α-gallium(III) nitride, Be–In complex (Beᵢ–In_{Ga}), charge +2, atom: N with 1 Be at 1.63 Å, 3 Ga at 2.02 to 2.03 Å and 1 In at 2.21 Å, 1.6 Å from the defect; HSE06 ΔSCF on r2SCAN geometries (remark: such values missed their lab check); N 1s core-level shift relative to the perfect crystal 1.32 eV
Si₃N₄(0001) (β phase, NH₂: 6.0 nm⁻², NH: 6.0 nm⁻²), N atom (in C6H18N3Zr; bonded to 2 H and Zr; accepting an H bond from N) of the adsorbed product of the step N-Zr(NEtMe)3* + NH3 → N-Zr(NH2)(NEtMe)2* + HNEtMe (earlier: Zr(NEtMe)4 binds at N-H and loses NEtMe as HNEtMe), coverage 0.67 × 10¹⁴ cm⁻²; r2SCAN ΔSCF on r2SCAN+rVV10 geometries (remark: not checked against measurements; the product may have lower forms); EB(N 1s) − EB(N 1s of N bonded to 3 H in gas-phase NH₃) -4.41 eV; N 1s initial-state shift vs. N bound to 3 H in NH₃(g) -1.66 eV; screening term in ΔEB(N 1s) relative to N bound to 3 H in NH₃(g) -2.75 eV
bare TiN(100), N atom (in C9H17N2Zr; bonded to 2 C and Zr, and to Ti of the surface; one of 2 alike) of the adsorbed product of the step ZrCp(NMe2)3 → Zr(C5H5)(NMe2)2* + NMe2*, coverage 0.86 per nm²; r2SCAN ΔSCF on r2SCAN+rVV10 geometries (remark: not checked against measurements; the program warned about the relaxation's electronic state; the product may have lower forms); core-level N 1s binding-energy shift (relative to N bonded to 2 C and Zr in gaseous ZrCp(NMe2)3, a mean over 3 such atoms, after adding the adsorbate-free surface's work function) -1.07 eV; initial-state part of the N 1s shift (relative to N bonded to 2 C and Zr in gaseous ZrCp(NMe2)3, a mean over 3 such atoms, after adding the adsorbate-free surface's work function) 0.85 eV; final-state (screening) part of the N 1s shift (relative to N bonded to 2 C and Zr in gaseous ZrCp(NMe2)3, a mean over 3 such atoms, after adding the adsorbate-free surface's work function) -1.92 eV
hexagonal boron nitride, Si–O complex (Si_{B}–O_{N}), at the measured lattice, charge -2, atom: N with 2 B at 1.42 to 1.43 Å and 1 Si at 1.79 Å, 1.6 Å from the defect; HSE06 ΔSCF on r2SCAN geometries (remark: such values missed their lab check); N 1s core-level shift relative to the perfect crystal -2.08 eV
F-terminated Si(100)-(2×1) (one F per dimer atom), N atom (in C9H17HfN2; bonded to 2 C and Hf; one of 2 alike) of reacted HfCp(NMe2)3 (split into C9H17FHfN2 (with F from the slab, with no bond to the surface) and C2H6N (on Si)), coverage 0.85 × 10¹⁴ cm⁻²; HSE06 ΔSCF on r2SCAN+rVV10 geometries (remark: not checked against measurements; other products may be lower); core-level N 1s binding-energy shift relative to N bonded to 2 C and Hf in gaseous HfCp(NMe2)3, a mean over 3 such atoms 0.60 eV
wurtzite aluminium nitride (P6₃mc, hexagonal), Sc–Mg complex (Sc_{Al}–Mg_{Al}), charge -1, atom: N with 2 Al at 1.83 Å, 1 Sc at 2.00 Å and 1 Mg at 2.04 Å, 2.0 Å from the defect; HSE06 ΔSCF on r2SCAN geometries (remark: such values missed their lab check); N 1s core-level shift relative to the perfect crystal -1.45 eV
Si₃N₄/GaN stack with interfaces on the polar GaN faces, N atom (bonded to 3 Si at 1.66 to 1.85 Å; 1.7 Å from the defect's centre; 3.6 Å into the amorphous Si3N4 from the interface at the N face (000-1) of GaN) at a Si dangling bond (backed by three N) (charge +1; 4.9 Å into the amorphous Si3N4 from the interface at the N face (000-1) of GaN) in a stack; HSE06 ΔSCF (remark: atoms' shifts narrowly missed their lab check; one small model of the interface); N 1s core-level shift relative to the same atom in the defect-free structure 1.22 eV
α-cristobalite SiO2(101) with 4.9 single silanols per nm², N atom (in C8H21HfN2S; bonded to 2 C and Hf; one of 2 alike) of the adsorbed product of the step O-Hf(NEt2)3* + H2S → O-Hf(NEt2)2(SH)* + HNEt2 (earlier: Hf(NEt2)4 binds at O-H and loses NEt2 as HNEt2), coverage 0.61 per nm²; HSE06 ΔSCF on r2SCAN+rVV10 geometries (remark: not checked against measurements; the product may have lower forms); N 1s binding-energy shift relative to gas-phase Hf(NEt2)4 (N bonded to 2 C and Hf) 0.02 eV
hydroxylated monoclinic HfO₂(-111) surface (2.3 terminal OH/nm², 2.3 bridging OH/nm²), N atom (in C16H40N4Ta; bonded to H, 2 C and Ta; donating an H bond to O) of reacted Ta(NtBu)(NEt2)3 (turned into C16H40N4Ta (with H from the slab, on O)), coverage 0.57 × 10¹⁴ cm⁻²; HSE06 ΔSCF on r2SCAN+rVV10 geometries (remark: not checked against measurements; other products may be lower); ΔBE N 1s (ref. N bonded to 2 C and Ta in gaseous Ta(NtBu)(NEt2)3) 1.66 eV
TaN–monoclinic HfO₂–TaN junction with all three layers (001)-oriented, N atom (bonded to 5 Ta at 2.02 to 2.46 Å; 3.5 Å from the defect's centre; in the electrode's outer plane) at Al on Hf's site (3.2 Å into the monoclinic HfO2(001) from the electrode's outer plane) in a stack; PBEsol ΔSCF on r2SCAN geometries (remark: atoms' shifts narrowly missed their lab check; one small model of the interface; the stack has a lower, rebuilt form; includes a wider rearrangement of the stack; atoms move off their sites); N 1s core-level shift relative to the same atom in the defect-free structure -0.47 eV; initial-state part of the defect-induced N 1s BE shift (same atom, with vs. without the defect) -0.41 eV; ΔEB^final(N 1s), screening term only, vs. the same atom without the defect -0.06 eV
bare Ir(111), N atom (bonded to C and W, and to Ir of the surface) of intact adsorbed W(NtBu)2(NMe2)2, coverage 0.63 per nm²; PBEsol ΔSCF on r2SCAN+rVV10 geometries (remark: not checked against measurements); core-level N 1s binding-energy shift (relative to N bonded to C and W in gaseous W(NtBu)2(NMe2)2, after adding the adsorbate-free surface's work function) 1.10 eV